Calculated properties

With HSE06, we obtain for PbHoF5 in C2/c (remark: 4f levels left out) a calculated smallest direct gap of 6.75 eV. With HSE06, we obtain for SrAl2C2 in P-3m1 a calculated smallest direct gap of 2.15 eV, a ρ_calc of 3.92 g/cc and a formation energy ΔEcp relative to the most competing phases of 31 meV atom⁻¹. Calculations on Cs5Te3 in I4/m with HSE06 yield a calculated smallest direct gap of 1.23 eV. Calculations on AgNS2O4F2 in C2 with HSE06 yield a calculated smallest direct gap of 5.44 eV. Calculations on BiB3S6 in R3 with HSE06+D3 yield a calculated smallest direct gap of 3.00 eV, a calculated band gap including spin-orbit coupling of 2.54 eV, a ρ_calc of 3.43 g/cc and a formation energy ΔEcp relative to the most competing phases of 60 meV atom⁻¹. With r2SCAN, we obtain for Zn2Mn2TeO8 in C2/m a calculated smallest direct gap of 1.12 eV. Calculations on K4La7Cl25 in Pm with HSEsol yield a calculated smallest direct gap of 5.48 eV, a ρ_calc of 3.47 g/cc and a formation energy ΔEcp relative to the most competing phases of 18 meV atom⁻¹. With HSE06, we obtain for CsAu2Sb in P4/nmm a calculated smallest direct gap of 1.83 eV. Calculations on sodium tellurite (Na2TeO3) in Cmc21 with HSE06 yield a calculated smallest direct gap of 4.79 eV. With HSE06, we obtain for Pb4SnSe5 in R-3m a calculated smallest direct gap of 0.47 eV. Calculations on Cu2B2S3 in P31m with PBE yield a calculated smallest direct gap of 1.10 eV. Calculations on K2PtAs2 in Cmcm with HSE06 yield a calculated smallest direct gap of 0.85 eV.